Computed values

Q: What does PBEsol give for the Si-site vacancy at the Si-terminated surface of the CsCl-type RuSi(210) slab (bulk-truncated surface, most stable termination) (remark: the same calculation in r2SCAN missed its lab check on pure metals' adatoms; this ideal face wouldn't be stable in equilibrium)?
A: The migration barrier along [001] is 1.08 eV, the activation energy Q for [001] diffusion, formation plus migration, at exact stoichiometry and 300 °C is 1.42 eV, the energy barrier to migration at right angles to [001] is 2.33 eV and the diffusion activation energy Q = E_f + Em across [001], stoichiometric crystal at 300 °C is 2.67 eV.

Task: estimate the PBEsol result for an adsorbed Al atom on the Al termination of D0_22-ordered Al3Hf(001) (surface atoms displaced to the lowest-energy structure found in the as-cut cell) (remark: the same calculation in r2SCAN missed its lab check on pure metals' adatoms).
Answer: Em 0.86 eV, Ea of diffusion, formation energy included, stoichiometric crystal at 300 °C 1.21 eV and migration barrier counted from the lowest metastable state on its path 0.63 eV